Simulation summary

## reaction Ru(CH2CHCH2)2(cod)* → Ru(CH2CHCH2)2* + cod* on Ru(0001) precovered with 7.5 O per nm², 1.59 nm² cell, cod: 1,5-cyclooctadiene
RPBE//rev-vdW-DF2 results
remark: the reactant is unbound in this method, so this means little
reaction barrier measured from the adsorbed reactant: 1.90 eV

## CoCp2 adsorbed on aminated monoclinic HfO2(001), with 3.8 bridging NH2 and 3.8 bridging OH per nm², coverage 0.95 per nm², intact
HSE06-D3//r²SCAN+rVV10 results
remark: not checked against measurements; the surface is metastable, as it has a lower form
electronic adsorption energy ΔE_ads, exothermic negative: -0.78 eV

## uncovered (111) face of rhodium, band of the scissor of CH2 bonded to C and two Rh (mixed with the antisymmetric deformation of CH3 bonded to C; one mode per cell) at the reacting site before the step Et* + H* → C2H6 (earlier: C2H6 dissociates at a bond to H), slab model with a cell area of 1.0 nm²
rev-vdW-DF2 results
remark: not checked against measurements
infrared intensity per cell for polarization perpendicular to the surface: 0.1 km/mol

## α-cristobalite SiO2(101) with a single-silanol surface concentration of 4.9 × 10¹⁴ cm⁻², reaction Al-O-H* + AlMe3 → Al-O-AlMe2* + CH4 (next cycle's ligand exchange; following O-H* + AlMe3 → O-AlMe2* + CH4 and then O-AlMe2* + H2O → O-AlMe(OH)* + CH4 and then O-AlMe(OH)* + H2O → O-Al(OH)2* + CH4; the grafted Al is bonded to one O and one OH of the surface), computational cell spanning 1.63 nm^2
r²SCAN+rVV10 results
remark: not checked against measurements; the reference surface relaxed to a lower form; the starting fragment isn't quite the equation's
binding energy of the reactant to the surface (negative if bound): -1.63 eV
E(separated products) − E(separated reactants): -1.52 eV
overall reaction energy at the most favourable site found (isolated reactants → isolated products): -1.92 eV
reaction energy ΔE_r before product desorption, referenced to the separated reactants: -1.78 eV
energy cost of releasing the product molecule from the surface into the gas phase: 0.26 eV

## amorphous In-Ga-Zn-O (In:Ga:Zn = 1:2:1), O atom (bonded to 1 In, 2 Ga and 1 Zn; 2.51 Å from the defect) at an O vacancy with one H 3.5 Å away (charge -1; as H on metal; the missing O was bonded to 1 In and 2 Ga; the metals nearest to the vacant site are In at 1.5 Å, Ga at 1.7 Å, In at 2.6 Å, Ga at 2.9 Å and Ga at 3.2 Å)
LAK on r²SCAN geometries results
remark: such values missed their lab check; a learned potential made the glass; metals trap two of the electrons, and in HSE06 such forms are almost never as stable as charge +1
¹⁷O quadrupole coupling constant (C_Q): 1.51 MHz

## the reaction Al(CH3CH(CH2)CH3)* + H* → Al* + CH3CH(CH3)CH3* on Al-terminated Ni2Al3(10-11)
rev-vdW-DF2 results
d_TS(Al-C), breaking bond: 2.25 Å
r(C···H) of the newly forming bond in the transition structure: 1.50 Å
imaginary frequency of the transition state (magnitude, rigid slab): 1284 1/cm
ZPE correction to the forward barrier: -0.02 eV

## tantalum mononitride (TaN) in P-62m, dissolved Mn, chemical-potential range limited by precipitation of the pure elements or by vacancies forming spontaneously, without other compounds as competing phases
PBEsol on r²SCAN geometries results
remark: the same calculation in r2SCAN missed its lab check; may not be converged with the cell's size; this route is in doubt
Q (V_Ta mechanism, equilibrium, Ta-rich, from the most stable site): 7.62 eV
equilibrium activation energy for diffusion by the Ta vacancy mechanism, relative to its most stable site (N-rich limit): 4.93 eV

## diamond cubic silicon, platinum–antimony defect pair (Pt_Si–Sb_Si), charge 0, spin 1/2, about Cs symmetry, nucleus: Si with 4 Si at 2.35 to 2.36 Å, 5.91 Å from the atom with the most spin, mean of 2 alike
HSE results
remark: the isotropic part lacks core polarization
smallest-magnitude principal value of the ²⁹Si hyperfine tensor: -21.0 MHz
intermediate-magnitude principal value of the ²⁹Si hyperfine tensor: -21.6 MHz
largest-magnitude principal value of the ²⁹Si hyperfine tensor: -32.6 MHz